{"formula": "GaHf3N", "sg": "Cmcm", "case": "neutral hydrogen in an interstitial position (H_{i}), 30-atom cell, chemical potentials of the pure elements", "xc": "r²SCAN", "ΔE_f [eV]": -0.56}
{"formula": "RbCsTe3", "sg": "Cc", "case": "neutral tellurium vacancy (VTe) (site 3 of 3), 30-atom cell, chemical potentials of the pure elements", "xc": "LDA", "remark": "doubtful: it includes the strain energy of another functional's geometry", "ΔE_f [eV]": 0.68}